When non-crystalline 25.6Ta2O5–24.8Al2O3–49.6HfO2 (mol%) is calculated with r2SCAN+rVV10 (remark: a learned potential made the glass), the density is 7.081 g/cm³, the Young's modulus is 124 GPa, the mean coordination of the cations is 5.50, the mean bond length is 1.980 Å and the formation energy is -3.30 eV/atom.
When non-crystalline Si0.41B0.24Al0.18La0.17O0.817N0.592 is calculated with r2SCAN with HSE06's shift (remark: a learned potential made the glass), the refractive index at 633 nm is 1.807.
We ran r2SCAN+rVV10 on non-crystalline Sb22Ge10Se68 (remark: a learned potential made the glass) and found that its density is 4.732 g/cm³, its Young's modulus is 16.8 GPa, its mean coordination is 2.48, its mean bond length is 2.524 Å and its formation energy is -0.150 eV/atom.
When amorphous Hf50Y25Al17Si8 oxide is calculated with r2SCAN with HSE06's shift (remark: a learned potential made the glass), the calculated Tauc gap is 5.74 eV and the refractive index at 633 nm is 1.956.
When non-crystalline Si20Se60Te20 is calculated with a learned potential, the density is 3.881 g/cm³, the number density is 29.77 atoms/nm³ and the mean coordination is 2.426.
When non-crystalline Ge10Se66Te24 is calculated with r2SCAN+rVV10 (remark: a learned potential made the glass), the density is 4.670 g/cm³, the Young's modulus is 15.6 GPa, the mean coordination is 2.27, the mean bond length is 2.482 Å and the formation energy is 0.00922 eV/atom.
We ran r2SCAN with HSE06's shift on non-crystalline 92.5HfO2–7.5Ta2O5 (mol%) (remark: a learned potential made the glass) and found that its calculated Tauc gap is 5.03 eV and its refractive index at 633 nm is 2.103.
We ran r2SCAN on amorphous Co90Hf10 (remark: a learned potential made the glass) and found that its density is 9.916 g/cm³, its mean bond length is 2.564 Å and its formation energy is 0.0129 eV/atom.